According to r2SCAN+rVV10, a free-standing (001) film of 6 cation layers cut from polar orthorhombic (Pca21) HfO2 (polar axis c, 1×2 cell, with 2 × (OH⁻ added on the positive face and H⁺ added on the negative face), doped with 1 N for O and 1 F for O per 52 Å² cell, dopants in the outermost cation layer at the polarization's negative face) (remark: not checked against measurements) has a mean change on doping in the bond vectors of cation layer 1 (counted from the polarization's positive face) of 0.00 Å, a mean change on doping in the bond vectors of cation layer 2 (counted from the polarization's positive face) of 0.00 Å, a mean change on doping in the bond vectors of cation layer 3 (counted from the polarization's positive face) of 0.01 Å, a mean change on doping in the bond vectors of cation layer 4 (counted from the polarization's positive face) of 0.02 Å, a mean change on doping in the bond vectors of cation layer 5 (counted from the polarization's positive face) of 0.07 Å and a mean change on doping in the bond vectors of cation layer 6 (counted from the polarization's positive face) of 0.22 Å.